| formula | space group | case | method | κ$_{L}$ ∥ a (within one 100 nm grain) [W/m-K] | b-axis κ$_{ph}$ within one 100 nm crystallite [W/m-K] | κ$_{L}$ along c in a single 100 nm grain [W/m-K] |
|---|---|---|---|---|---|---|
| H1 I1 Sr1 | P4/nmm | for T = 300 K | r²SCAN+rVV10 | 2.4 | 2.4 | 1.4 |
| Mg$_{2}$NiO$_{3}$ (magnesium nickel oxide) | P-3m1 | for T = 600 K | r²SCAN+U | 9.8 | 9.8 | 5.4 |
| Sr2CeO4 | Pbam | at 600 K | r2SCAN | 2.1 | 2.1 | 3.2 |
| Ge1 K1 Nd1 S4 | P2$_{1}$ | for T = 600 K | r²SCAN+rVV10 | 0.67 | 0.56 | 0.36 |
| Ho$_{2}$HfS$_{5}$ (holmium hafnium sulfide) | Pnma | for T = 300 K | r2SCAN | 1.6 | 2.2 | 2.3 |
| Bi2MgSnO6 | R3 | at 300 K | r2SCAN | 2.4 | 2.4 | 2.3 |
| Ca$_{2}$Ru$_{2}$O$_{7}$ (calcium ruthenium oxide) | Ima2 | for T = 300 K | r2SCAN | 2.0 | 1.6 | 1.8 |
| K2PaSe3 | C2/m | at 600 K | r²SCAN+rVV10 | 1.0 | 0.89 | 0.61 |
| Cu4 Ni1 S7 Si2 | P1 | for T = 300 K | r2SCAN | 2.2 | 2.1 | 2.1 |
| La2Cu2O5 | C2/m | at 300 K | r2SCAN | 3.0 | 4.5 | 3.2 |
| Cs$_{2}$HfS$_{3}$ (cesium hafnium sulfide) | Cmcm | for T = 300 K | r²SCAN+rVV10 | 0.37 | 0.48 | 1.1 |
| ordered Mg$_{0.8}$Zn$_{0.2}$O | C2/m | for T = 600 K | r2SCAN | 5.5 | 7.2 | 4.9 |